Simulation summary

NH3 adsorbed on Si/Ti-terminated Ti5Si3(0001), periodic surface cell of 1.44 square nanometres by RPBE//rev-vdW-DF2 (remark: not checked against measurements; its magnetic state may differ from rev-vdW-DF2's) -> average chemisorption or physisorption energy per adsorbate at 6.3 per nm², negative if bound -0.44 eV
NH3 adsorbed on Al/Ni-terminated NiAl(110), periodic surface cell of 0.94 square nanometres by r²SCAN+rVV10//rev-vdW-DF2 (remark: not checked against measurements) -> average chemisorption or physisorption energy per adsorbate at 1.1 per nm², negative if bound -0.98 eV, average chemisorption or physisorption energy per adsorbate at 2.1 per nm², negative if bound -0.89 eV, average chemisorption or physisorption energy per adsorbate at 3.2 per nm², negative if bound -0.79 eV, average chemisorption or physisorption energy per adsorbate at 4.3 per nm², negative if bound -0.72 eV, average chemisorption or physisorption energy per adsorbate at 5.3 per nm², negative if bound -0.58 eV, average chemisorption or physisorption energy per adsorbate at 6.4 per nm², negative if bound -0.47 eV
adlayer of iPr-dad on Si-terminated CoSi2(111), 1.49 nm² cell, iPr-dad: 1,4-diisopropyl-1,4-diazabutadiene by RPBE//rev-vdW-DF2 (remark: not checked against measurements) -> average chemisorption or physisorption energy per adsorbate at 0.7 per nm², negative if bound -0.26 eV, average chemisorption or physisorption energy per adsorbate at 1.3 per nm², negative if bound -0.15 eV, average chemisorption or physisorption energy per adsorbate at 2.0 per nm², negative if bound 0.56 eV
CH3-covered Si-terminated tetragonal WSi2(112), periodic surface cell of 1.24 square nanometres by RPBE//rev-vdW-DF2 (remark: not checked against measurements; the surface itself rearranges; at best metastable in rev-vdW-DF2; a forced packing, past saturation) -> average chemisorption or physisorption energy per adsorbate at 12.9 per nm², negative if bound -0.76 eV, average chemisorption or physisorption energy per adsorbate at 13.7 per nm², negative if bound -0.54 eV
C6H6-covered Si-terminated tetragonal MoSi2(112), periodic surface cell of 1.65 square nanometres by r²SCAN+rVV10//rev-vdW-DF2 (remark: not checked against measurements; at best metastable in rev-vdW-DF2) -> average chemisorption or physisorption energy per adsorbate at 2.4 per nm², negative if bound -0.63 eV
Si-terminated C54-TiSi2(111) with an adlayer of C6H6, periodic surface cell of 1.82 square nanometres by r²SCAN+rVV10//rev-vdW-DF2 (remark: not checked against measurements; a forced packing, past saturation) -> average chemisorption or physisorption energy per adsorbate at 4.4 per nm², negative if bound 1.16 eV
adlayer of tmeda on Si-terminated NiSi2(111), 1.15 nm² cell, tmeda: tetramethylethylenediamine by RPBE//rev-vdW-DF2 (remark: not checked against measurements) -> average chemisorption or physisorption energy per adsorbate at 0.9 per nm², negative if bound 0.17 eV, average chemisorption or physisorption energy per adsorbate at 2.6 per nm², negative if bound 0.19 eV
PF3/Mo(110), periodic surface cell of 1.12 square nanometres by r²SCAN+rVV10//rev-vdW-DF2 (remark: at best metastable in rev-vdW-DF2; a forced packing, past saturation) -> average chemisorption or physisorption energy per adsorbate at 7.1 per nm², negative if bound -1.24 eV
adlayer of CO on the Al termination of RuAl(100), periodic surface cell of 1.07 square nanometres by rev-vdW-DF2 (remark: not checked against measurements) -> average chemisorption or physisorption energy per adsorbate at 0.9 per nm², negative if bound -0.86 eV, average chemisorption or physisorption energy per adsorbate at 5.6 per nm², negative if bound -0.86 eV, average chemisorption or physisorption energy per adsorbate at 7.4 per nm², negative if bound -0.87 eV, average chemisorption or physisorption energy per adsorbate at 11.2 per nm², negative if bound -0.84 eV, average chemisorption or physisorption energy per adsorbate at 13.0 per nm², negative if bound -0.71 eV, average chemisorption or physisorption energy per adsorbate at 14.9 per nm², negative if bound -0.57 eV
CO adsorbed on Co/Si-terminated CoSi(100), periodic surface cell of 1.17 square nanometres by rev-vdW-DF2 (remark: not checked against measurements; a forced packing, past saturation) -> average chemisorption or physisorption energy per adsorbate at 13.7 per nm², negative if bound -0.87 eV, average chemisorption or physisorption energy per adsorbate at 15.4 per nm², negative if bound -0.61 eV
AlCl adsorbed on Al/Co-terminated CoAl(110), periodic surface cell of 0.91 square nanometres by optB88-vdW//rev-vdW-DF2 (remark: not checked against measurements; lies above a mixture of thinner and denser layers in rev-vdW-DF2) -> average chemisorption or physisorption energy per adsorbate at 2.2 per nm², negative if bound -2.94 eV, average chemisorption or physisorption energy per adsorbate at 3.3 per nm², negative if bound -2.96 eV, average chemisorption or physisorption energy per adsorbate at 4.4 per nm², negative if bound -2.98 eV, average chemisorption or physisorption energy per adsorbate at 5.5 per nm², negative if bound -3.00 eV
adlayer of CO on the Al termination of Al3Ti(110), periodic surface cell of 1.4 square nanometres by rev-vdW-DF2 (remark: not checked against measurements; the surface itself rearranges; at best metastable in rev-vdW-DF2) -> average chemisorption or physisorption energy per adsorbate at 10.7 per nm², negative if bound -0.88 eV, average chemisorption or physisorption energy per adsorbate at 12.9 per nm², negative if bound -0.81 eV
adlayer of CH3 on the Si termination of Mo5Si3(110), periodic surface cell of 1.01 square nanometres by optB88-vdW//rev-vdW-DF2 (remark: not checked against measurements) -> average chemisorption or physisorption energy per adsorbate at 1.0 per nm², negative if bound -2.30 eV, average chemisorption or physisorption energy per adsorbate at 3.0 per nm², negative if bound -2.31 eV, average chemisorption or physisorption energy per adsorbate at 6.0 per nm², negative if bound -2.30 eV, average chemisorption or physisorption energy per adsorbate at 7.0 per nm², negative if bound -2.24 eV, average chemisorption or physisorption energy per adsorbate at 9.0 per nm², negative if bound -2.12 eV, average chemisorption or physisorption energy per adsorbate at 9.9 per nm², negative if bound -1.97 eV
1,3-cyclohexadiene on Ru(0001), 1.59 nm² cell, chd: 1,3-cyclohexadiene by rev-vdW-DF2 (remark: not checked against measurements) -> average chemisorption or physisorption energy per adsorbate at 0.6 per nm², negative if bound -2.52 eV, average chemisorption or physisorption energy per adsorbate at 1.3 per nm², negative if bound -2.37 eV, average chemisorption or physisorption energy per adsorbate at 1.9 per nm², negative if bound -2.27 eV, average chemisorption or physisorption energy per adsorbate at 2.5 per nm², negative if bound -2.22 eV, average chemisorption or physisorption energy per adsorbate at 4.4 per nm², negative if bound -1.00 eV
CO adsorbed on N/Ti-terminated TiN(100), periodic surface cell of 1.07 square nanometres by optB88-vdW//rev-vdW-DF2 (remark: not checked against measurements; the surface itself rearranges; a forced packing, past saturation) -> average chemisorption or physisorption energy per adsorbate at 14.9 per nm², negative if bound -0.29 eV
AlCl adsorbed on Al/Rh-terminated RhAl(110), periodic surface cell of 1.01 square nanometres by RPBE//rev-vdW-DF2 (remark: not checked against measurements) -> average chemisorption or physisorption energy per adsorbate at 1.0 per nm², negative if bound -2.67 eV, average chemisorption or physisorption energy per adsorbate at 3.0 per nm², negative if bound -2.67 eV, average chemisorption or physisorption energy per adsorbate at 4.0 per nm², negative if bound -2.64 eV, average chemisorption or physisorption energy per adsorbate at 4.9 per nm², negative if bound -2.52 eV, average chemisorption or physisorption energy per adsorbate at 5.9 per nm², negative if bound -2.46 eV, average chemisorption or physisorption energy per adsorbate at 6.9 per nm², negative if bound -2.38 eV